Formula & System & Functional & Remark & Result \\
\hline
clean AlN(10-10) & reaction Ga(CH3)3(g) → Ga(CH3)2* + CH3* (dissociative adsorption; Ga(CH3)2 goes to the N atom and CH3 to the Al atom) at two top atoms that face each other across a trough (bare Al and bare N), 1.23 nm² cell & rev-vdW-DF2//r2SCAN+rVV10 & r2SCAN+rVV10 missed its lab check on barriers; a higher saddle may lie on the way; the saddle covers only a later part of the step; the saddle covers only part of the step; the saddle may be that of another motion & ΔE‡_rev 0.44 eV \\
Ge DB (Ge_2Si back-bonded) near SiO2/relaxed Si0.25Ge0.75(001) & 0.5 Å into the Si0.25Ge0.75 from interface 2, total charge -1, reaction: Ge-H + H in a bond of the channel → bare Ge + H2 & HSE06 & one path at one site in one model; the bonds that change differ from those named; the products have a lower arrangement; this method missed its lab check & energy of the transition state relative to the final state 0.38 eV; reaction energy, ΔE 0.75 eV \\
germanium (100)-(2×1) with a single chlorine on each dimer atom & etch step Br(g) → Br (on the site's own Ge), with none of the surface's bonds parted (the first reaction of Br• near the Ge-Ge dimer bond of (*Ge)2(*GeCl)GeCl), lateral cell area of 1.28 nm² & HSE06-D3(BJ)//r2SCAN+rVV10 & this method missed its lab check on barriers; a barrierless path may exist; another bond may react more easily; its electronic state is in doubt; semilocal DFT tends to lower or remove radicals' barriers; the etchant has already bound at the start; the saddle covers only part of the step; the saddle may be that of another motion & activation barrier in the reverse direction 0.21 eV \\
β-Si3N4(0001) with 6.0 NH2 and 6.0 NH per nm² & etch step (*N)2(*NH)Hf(NH2) + HCl(g) → (*N)2(*NH)HfCl + NH3(g) (HCl replacing NH2; Hf in place of the reacting Si atom; the site also has a dative bond to *NH), 1.50 nm² cell & RPBE//r2SCAN+rVV10 & r2SCAN+rVV10 missed its lab check on barriers; a barrierless path may exist; a higher saddle may lie on the way; the saddle covers only a later part of the step; the saddle covers only part of the step; the saddle may be that of another motion & reverse barrier from the adsorbed products 0.44 eV \\
silicon (100)-(2×1) with a single chlorine on each dimer atom & etch step (*Ge)(*Si)(*SiCl)SiCl + Cl(g) → (*Si)(*SiCl)SiCl2 + *Ge• (Cl• breaking the Si-Ge back bond, from the Si side; Ge in place of one of the site's Si neighbours), lateral cell area of 1.18 nm² & rev-vdW-DF2//r2SCAN+rVV10 & r2SCAN+rVV10 missed its lab check on barriers; its electronic state is in doubt; other bonds change too; semilocal DFT tends to lower or remove radicals' barriers; the etchant has already bound at the start; the path was followed in a higher electronic state; the saddle covers only part of the step; the saddle may be that of another motion & activation barrier in the reverse direction 1.27 eV \\
(101)-oriented α-cristobalite SiO2 with 4.9 single surface silanol groups per square nanometer & etch step (*O)SiF3 + HF(g) + NH3(g) → *OH + NH3(g) + SiF4(g) (HF breaking the last Si-O back bond, with NH3 as the proton's relay), periodic slab with a lateral area of 1.63 nm² & HSE06-D3(BJ)//r2SCAN+rVV10 with a ωB97M-V cluster correction & r2SCAN+rVV10 missed its lab check on barriers; a barrierless path may exist; a higher saddle may lie on the way; a lower path may exist; the saddle covers only a later part of the step; the saddle covers only part of the step & ΔE‡_rev (from an intermediate) 0.45 eV \\